According to HSE06, the (010) surface of Ti4Mo (space group P21/m) (6.5 Å film) has a vacuum work function of 4.33 eV. According to r2SCAN+SOC, the (10-10) surface of PdAu3 (space group P63/mmc) (9.8 Å film) has a vacuum work function of 5.28 eV. At the r2SCAN level, a (100)-oriented film of CaPdBi (about 11 Å thick (on the ordered crystal's own axes)) shows a vacuum work function of 3.91 eV. At the PBEsol level, a (10-11)-oriented film of Pt2Sn5 (about 8 Å thick, with Ga for the outermost Sn) shows a vacuum work function of 4.21 eV. At the PBEsol level, tetragonal La2AgSn2(1 0 0) surface (space group P4/mbm) (15.2 Å film) shows a vacuum work function of 2.99 eV. According to r2SCAN, rhombohedral Pt3Cu(11-20) surface (space group R-3m) (8.2 Å film) has a vacuum work function of 5.16 eV. According to PBEsol, trigonal Ca6Sn2O(10-11) surface (space group P-3m1) (12.3 Å film) has a vacuum work function of 3.04 eV. At the HISS level, orthorhombic Sc2NiIn2Sn4(1 0 0) surface (space group Cmmm) (8.5 Å film) shows a vacuum work function of 4.30 eV. At the HSE03 level, monoclinic NbPtGe(0 1 0) surface (space group P2_1/m) (5.8 Å film) shows a vacuum work function of 4.60 eV. According to r2SCAN, rhombohedral La4AgZn2Al(10-10) surface (space group R-3m) (6.1 Å film) has a vacuum work function of 3.02 eV. According to rev-vdW-DF2, a (100) film of BaAu3Ge (about 12 Å thick (on the ordered crystal's own axes), with Ag for the outermost Au) has a vacuum work function of 3.85 eV. At the HSE06 level, monoclinic TiMo8(0 1 0) surface (space group C2/m) (4.4 Å film) shows a vacuum work function of 4.53 eV.